Computed values

formula, symmetry, system, theory, calculated smallest direct gap [eV]
BaPbTi2O6, R3m, -, r2SCAN0, 4.954
CdZn3Te4, P3m1, "+1.5% uniaxial strain along [0001], other dimensions held", GGA-PBE, 0.712